Calculated properties

compound & symmetry & method & result & lab value \\
\hline
zincblende SiC & - & r2SCAN & calculated density 3.22 g/cm³; crystal binding energy relative to isolated atoms 6.44 eV atom⁻¹ & density = 3.2 g/cm³ (β, powder), cohesive energy = 1227 kJ/mol (β, 0 K, from formation enthalpies) \\
In2V2O7 & Pnma & r²SCAN+U & calculated density 6.15 g/cm³; E$_{compound}$ − E$_{competing}$ phases 45 meV/atom & - \\
WIn$_{20}$Bi$_{11}$Se$_{48}$ & P1 & r²SCAN+rVV10 & calculated density 6.28 g/cm³; E$_{compound}$ − E$_{competing}$ phases 111 meV/atom; crystal binding energy relative to isolated atoms 3.22 eV atom⁻¹; electronic density of states at the Fermi level N(E$_F$) 0.00 per eV per atom & - \\
SnHgAs$_2$ & I$\bar{4}$2d & r²SCAN+rVV10 & calculated density 6.93 g/cm³; E$_{compound}$ − E$_{competing}$ phases 18 meV/atom; crystal binding energy relative to isolated atoms 2.62 eV atom⁻¹; electronic density of states at the Fermi level N(E$_F$) 0.01 per eV per atom & - \\
LaSnO & P4/nmm & r2SCAN & calculated density 6.46 g/cm³; E$_{compound}$ − E$_{competing}$ phases -64 meV/atom; crystal binding energy relative to isolated atoms 5.70 eV atom⁻¹; electronic density of states at the Fermi level N(E$_F$) 0.21 per eV per atom & - \\
InSc$_2$Se$_4$ & Cmcm & r2SCAN & calculated density 5.19 g/cm³; E$_{compound}$ − E$_{competing}$ phases 111 meV/atom; crystal binding energy relative to isolated atoms 4.43 eV atom⁻¹; electronic density of states at the Fermi level N(E$_F$) 0.29 per eV per atom & - \\
Ni$_7$MgGe$_{12}$O$_{32}$ & Cm & r²SCAN+U & calculated density 5.67 g/cm³; E$_{compound}$ − E$_{competing}$ phases 74 meV/atom & - \\
BeCdSi2P4 & I-4 & r2SCAN & calculated density 3.31 g/cm³; E$_{compound}$ − E$_{competing}$ phases 48 meV/atom; crystal binding energy relative to isolated atoms 3.79 eV atom⁻¹ & - \\
MgFeVP$_4$O$_{14}$ & P1 & r²SCAN+U & calculated density 3.05 g/cm³; E$_{compound}$ − E$_{competing}$ phases 26 meV/atom & - \\
ZrLiS$_2$ & R3m & r2SCAN & calculated density 3.68 g/cm³; E$_{compound}$ − E$_{competing}$ phases 62 meV/atom; crystal binding energy relative to isolated atoms 5.01 eV atom⁻¹; electronic density of states at the Fermi level N(E$_F$) 0.36 per eV per atom & - \\
Ga$_6$Mn$_2$Hf$_3$ & Pmmn & r2SCAN & calculated density 9.73 g/cm³; E$_{compound}$ − E$_{competing}$ phases -12 meV/atom; crystal binding energy relative to isolated atoms 4.33 eV atom⁻¹; electronic density of states at the Fermi level N(E$_F$) 0.49 per eV per atom & - \\
AlRe$_3$Hf$_4$ & Pmmm & r2SCAN & calculated density 15.27 g/cm³; E$_{compound}$ − E$_{competing}$ phases 17 meV/atom; crystal binding energy relative to isolated atoms 6.87 eV atom⁻¹; electronic density of states at the Fermi level N(E$_F$) 0.67 per eV per atom & - \\
SrCa(O2)2 & C2/m & r2SCAN & calculated density 4.09 g/cm³; E$_{compound}$ − E$_{competing}$ phases 53 meV/atom; crystal binding energy relative to isolated atoms 4.62 eV atom⁻¹ & - \\
Cs2ZrO3 & Cmcm & r2SCAN & calculated density 5.15 g/cm³; E$_{compound}$ − E$_{competing}$ phases -70 meV/atom; crystal binding energy relative to isolated atoms 5.25 eV atom⁻¹ & density = 5.2 g/cm³ (orthorhombic, theoretical (X-ray) density) \\
Mo$_4$GaS$_8$ & F$\bar{4}$3m & r2SCAN & calculated density 5.03 g/cm³; E$_{compound}$ − E$_{competing}$ phases -12 meV/atom; crystal binding energy relative to isolated atoms 4.70 eV atom⁻¹ & - \\
Al$_5$Au$_3$Zr$_2$ & Cmc2$_1$ & r²SCAN+rVV10 & calculated density 8.63 g/cm³; E$_{compound}$ − E$_{competing}$ phases 14 meV/atom; crystal binding energy relative to isolated atoms 4.79 eV atom⁻¹; electronic density of states at the Fermi level N(E$_F$) 0.26 per eV per atom & - \\
Zn$_2$Cu$_3$La$_2$ & Cmcm & r²SCAN+rVV10 & calculated density 7.29 g/cm³; E$_{compound}$ − E$_{competing}$ phases 33 meV/atom; crystal binding energy relative to isolated atoms 3.69 eV atom⁻¹; electronic density of states at the Fermi level N(E$_F$) 0.63 per eV per atom & - \\
rhombohedral In$_2$ZnS$_4$ & - & r²SCAN+rVV10 & calculated density 4.42 g/cm³; E$_{compound}$ − E$_{competing}$ phases 79 meV/atom; crystal binding energy relative to isolated atoms 3.50 eV atom⁻¹ & density = 4.38 g/cm³ ((III)a layered polytype) \\
Bi$_2$NiTi$_4$ & I4/mcm & r2SCAN & calculated density 8.16 g/cm³; E$_{compound}$ − E$_{competing}$ phases -45 meV/atom; crystal binding energy relative to isolated atoms 4.33 eV atom⁻¹; electronic density of states at the Fermi level N(E$_F$) 0.41 per eV per atom & - \\
ZrSc$_5$N$_6$ & C2/m & r2SCAN & calculated density 4.83 g/cm³; E$_{compound}$ − E$_{competing}$ phases -8 meV/atom; crystal binding energy relative to isolated atoms 6.73 eV atom⁻¹; electronic density of states at the Fermi level N(E$_F$) 0.13 per eV per atom & - \\
ZnAu$_2$Hf & Fm$\bar{3}$m & r2SCAN & calculated density 15.16 g/cm³; E$_{compound}$ − E$_{competing}$ phases 10 meV/atom; crystal binding energy relative to isolated atoms 4.13 eV atom⁻¹; electronic density of states at the Fermi level N(E$_F$) 0.38 per eV per atom & - \\
Cu$_{72}$IrSi$_{23}$ & P$\bar{6}$m2 & r2SCAN & calculated density 8.02 g/cm³; E$_{compound}$ − E$_{competing}$ phases 51 meV/atom; crystal binding energy relative to isolated atoms 4.16 eV atom⁻¹; electronic density of states at the Fermi level N(E$_F$) 0.27 per eV per atom & - \\
In$_5$Se & C2/m & r²SCAN+rVV10 & calculated density 6.73 g/cm³; crystal binding energy relative to isolated atoms 2.82 eV atom⁻¹; electronic density of states at the Fermi level N(E$_F$) 0.37 per eV per atom & - \\
Al$_6$Cu$_6$Mg & Immm & r2SCAN & calculated density 5.22 g/cm³; E$_{compound}$ − E$_{competing}$ phases 23 meV/atom; crystal binding energy relative to isolated atoms 3.81 eV atom⁻¹; electronic density of states at the Fermi level N(E$_F$) 0.28 per eV per atom & - \\
ordered ZnSe$_{0.9375}$S$_{0.0625}$ & Cm & r²SCANh & calculated density 5.21 g/cm³; E$_{compound}$ − E$_{competing}$ phases 6 meV/atom & - \\
AuRbS$_3$ & C2/c & r2SCAN & calculated density 4.41 g/cm³; E$_{compound}$ − E$_{competing}$ phases 23 meV/atom; crystal binding energy relative to isolated atoms 3.13 eV atom⁻¹ & - \\
AlRuSc & P$\bar{6}$m2 & r2SCAN & calculated density 5.62 g/cm³; E$_{compound}$ − E$_{competing}$ phases 193 meV/atom; crystal binding energy relative to isolated atoms 5.14 eV atom⁻¹; electronic density of states at the Fermi level N(E$_F$) 0.66 per eV per atom & - \\
InMn$_3$N & Pm$\bar{3}$m & PBEsol & calculated density 8.58 g/cm³; E$_{compound}$ − E$_{competing}$ phases 78 meV/atom; electronic density of states at the Fermi level N(E$_F$) 0.71 per eV per atom & - \\
Y2AuSn & Amm2 & r2SCAN & calculated density 7.87 g/cm³; E$_{compound}$ − E$_{competing}$ phases 17 meV/atom; crystal binding energy relative to isolated atoms 4.64 eV atom⁻¹; electronic density of states at the Fermi level N(E$_F$) 0.35 per eV per atom & - \\
InSbTe3 & R3m & vdW-DF3-opt2 & calculated density 6.49 g/cm³; E$_{compound}$ − E$_{competing}$ phases 9 meV/atom & - \\
SrCsP & P4/nmm & r2SCAN & calculated density 3.57 g/cm³; E$_{compound}$ − E$_{competing}$ phases -63 meV/atom; crystal binding energy relative to isolated atoms 2.87 eV atom⁻¹ & - \\
AuBi$_{15}$Lu$_{16}$O$_{48}$ & P1 & r2SCAN & calculated density 9.41 g/cm³; crystal binding energy relative to isolated atoms 5.51 eV atom⁻¹ & - \\